DFT results

Calculations on triclinic FeN4 (#2) (-2% biaxial strain in the (001) plane) with DFT (PBEsol) yield a net spin moment of 0.0 μ_B/atom.
With HSE06 hybrid DFT, we obtain for monoclinic AlAsIn3P3 (#8) a formation enthalpy of -0.4 eV atom⁻¹.
Calculations on ZrRhPdAu (Pmmm) with PET-MAD-S 1.6 (machine-learned potential) yield a Voigt–Reuss–Hill shear modulus of 73.81 GPa, a Young's modulus E in the Hill approximation of 193.1 GPa, a Poisson's ratio from the Hill-averaged bulk and shear moduli of 0.308, an aggregate compressional wave velocity VP of 4.589 km s⁻¹, an isotropic aggregate VS of 2.416 km s⁻¹ and a Debye characteristic temperature from elastic data of 317.0 K.
Calculations on Nb3Ti2Mo4 (P-3m1) with SCAN (remark: doubtful) yield a density of electronic states g(E) within roughly 0.2 eV on either side of the Fermi level of 1.007 states/eV per atom.
With PET-OMat-S+D3(BJ) (machine-learned potential), we obtain for orthorhombic AgHS (#39) a V/N of 18 Å³ per atom.
With r2SCAN meta-GGA, we obtain for tetragonal IrZn3 (#139) (on the lattice of Zn3Al) a density of electronic states g(E) within roughly 0.2 eV on either side of the Fermi level of 0.374 states/eV per atom, a mean carrier speed at the Fermi energy of 6.964 10⁵ m/s, a direction-averaged Drude plasma frequency of 5.924 eV, an in-plane Drude plasma frequency of 5.585 eV, an unscreened plasma frequency along c of 6.549 eV and a (ρλ)_avg over directions of 10.43 10⁻¹⁶ Ω m².
With SevenNet-l3i5 (machine-learned potential), we obtain for Hf2Zr3VN6 (P-62m) a formation enthalpy of -1.5 eV atom⁻¹.
With DFT (PBEsol), we obtain for TaV2N3 (P4/mmm) (on the lattice of TaNb2N3) a density of electronic states g(E) within roughly 0.2 eV on either side of the Fermi level of 0.836 states/eV per atom, a spin polarization near the Fermi level of -9.89 % and a highest spin moment of any atom of 0.431 μB.
Calculations on Li2HfI6 (R-3) with PET-OMat-S+D3(BJ) (machine-learned potential) (remark: without LO-TO splitting) yield a highest-frequency Γ mode without LO–TO splitting of 256 1/cm.
Calculations on hexagonal AlIn3O6 (#187) (+0.8% uniaxial strain along [11-20]) with HSE06 hybrid DFT yield a calculated lowest direct bandgap of 3.231 eV, a strain energy per atom of 0.374 meV atom⁻¹ and a uniaxial stress (tension positive) of 1.278 GPa.
Calculations on tetragonal AlPd2Pt (#123) (on the lattice of PtPd2In) with r2SCAN meta-GGA yield a softest optical mode frequency at q = 0 (negative if unstable) of 66.67 1/cm.
With r2SCAN meta-GGA, we obtain for orthorhombic GeHfNi (#62) (on the lattice of TiNiGe) a mean nearest-neighbor separation of 2.426 Å and a mean Hf-site bond distance (CN = 11) of 2.763 Å.